Simulation summary

crystal; method; shear modulus (Hill average) [GPa]; Young's modulus (Hill average) [GPa]; elastic constant C11 [GPa]; elastic constant C12 [GPa]; elastic constant C44 [GPa]; Poisson's ratio (Hill average)
zincblende SnGe; DFT-PBEsol; 30.38; 76.39; 81.71; 37.80; 37.76; 0.257